Calculated properties

formula, symmetry, case, functional, density of states within about 0.4 eV of the Fermi level [states/eV per atom]
TiPt4S4Se6, P3m1, "neutral Ti interstitial, 45-atom cell", HSE06+D3(BJ), 0.193